First-principles data

Ag at the Σ5 (001) twist grain boundary in fcc Cu, one solute atom per 0.64 nm² | RPBE (remark: the same calculation in r2SCAN missed its lab check) | lowest segregation energy, referenced to a substitutional site in bulk Cu (negative values favour segregation) -0.44 eV